Simulation summary

Fr2NiI5 (I4mm) was studied in r2SCAN+U+rVV10, where its E_hull equals 90 meV atom⁻¹, its ρ equals 5.19 g/cm³ and its formation energy with SOC equals -0.900 eV/atom. Ba₂CaWN₄ (Pmmn, orthorhombic) was studied in r2SCAN, where its CBM effective mass equals 0.81 m0. Within r2SCAN, Co₄Be₃B (P4/mmm, tetragonal) is found to have a g(E_F) of 0.48 per eV per atom. Ni (I4/mmm, tetragonal) was studied in r2SCAN, where its EFG V_zz (Ni) equals 2.30 ×10²¹ V/m², its η of the EFG at Ni equals 0.00, its Ni NQCC (absolute value) equals 9.01 MHz and its highest ν_NQR(Ni) equals 4.51 MHz. TiVMo₃ (Cmcm, orthorhombic) was studied in r2SCAN, where its first-neighbor distance r(V–Mo) equals 2.62 angstrom, its closest Mo–Mo contact distance equals 2.66 angstrom and its first-neighbor distance r(Ti–Mo) equals 2.69 angstrom. TiZnSn (Cmmm) was studied in r2SCAN, where its first-neighbor distance r(Ti–Zn) equals 2.81 angstrom and its first-neighbor distance r(Ti–Sn) equals 2.86 angstrom. NaTl₂F₇ (R3̄m, rhombohedral) was studied in r2SCAN, where its energy separation ΔE to the next valence band equals 0.02 eV. Cu₄SbP₁₀ (R3m, rhombohedral) was studied in r2SCAN (remark: metallic, and in good metals electrons carry most of the heat), where its ratio of bulk to shear moduli (K/G) equals 1.56, its longitudinal speed of sound equals 6.02 km s⁻¹, its shear-wave speed c_s equals 3.54 km s⁻¹, its v_m equals 3.93 km s⁻¹, its Debye temperature equals 446 K and its glass limit of κ_lat equals 1.1 W/m·K. YCrPt₆ (P4/mmm, tetragonal) was studied in r2SCAN, where its net magnetization equals 0.0 μB per atom. Within r2SCAN, Mn3Ni4Al (I4/mmm) is found to have an EFG V_zz (Ni) of -2.63 ×10²¹ V/m², a η of the EFG at Ni of 0.45, a Ni NQCC (absolute value) of 10.3 MHz, a highest ν_NQR(Ni) of 5.31 MHz, an EFG V_zz (Al) of 0.30 ×10²¹ V/m² and a η of the EFG at Al of 0.00. Within r2SCAN, ordered MnCoIrGa₀.₅Al₀.₅ (P4̄m2, tetragonal) is found to have a maximum ρλ over the transport axes of 19.9 ×10⁻¹⁶ Ω m². Within r2SCAN, Ge2ON2 (Cc) is found to have a band gap E_g neglecting spin-orbit coupling (r2SCAN) of 3.20 eV. C₉H₁₄Br₄ (P1̄, triclinic) was studied in r2SCAN+SOC, where its spin-splitting energy ΔE (VB) equals 0.00 meV, its k-linear spin-splitting coefficient of the valence band equals 0.00 eV Å, its conduction-electron spin splitting equals 0.00 meV and its conduction band spin splitting parameter α_c equals 0.00 eV Å. LaTcSi (P4/nmm) was studied in r2SCAN, where its Im ε_inter at ħω = 3 eV equals 14 and its Im ε_inter at ħω = 5 eV equals 11. Within r2SCAN, TaRhB3 (Cmcm) is found to have an E_f of -0.6 eV/atom. NbPdCu (P6̄m2, hexagonal) was studied in r2SCAN, where its ħω_p equals 5.89 eV, its rms electron group velocity at E_F equals 4.99 ×10⁵ m/s, its interconnect figure of merit ρλ equals 7.65 ×10⁻¹⁶ Ω m², its lowest plasma frequency ω_p equals 5.68 eV, its maximum plasma frequency equals 6.29 eV and its ρλ product along the best axis equals 6.67 ×10⁻¹⁶ Ω m².